Calculated properties

compound & space group & method & absorption of a small sphere in water (400 to 700 nm) [μm²/μm³] & absorption of a small sphere in water (700 to 1350 nm) [μm²/μm³] \\
\hline
Mg2Zn2Ga3 & C2/m & r²SCAN & 6.3 & 1.8 \\
EuZnGe & #194 & r²SCAN & 16 & 4.1 \\
BaPtAuBiSb & #11 & r²SCAN+rVV10 & 19 & 6.8 \\
SrMgZn$_2$In & #44 & r²SCAN & 20 & 6.2 \\
LaPt$_4$Al & #65 & r²SCAN & 17 & 5.0 \\
La2Ni3PdGa2 & P3m1 & r²SCAN & 20 & 6.9 \\
SrAu$_6$Bi$_2$ & #71 & r²SCAN & 14 & 5.6 \\
Ti$_4$GaAl & #123 & r²SCAN & 14 & 3.9 \\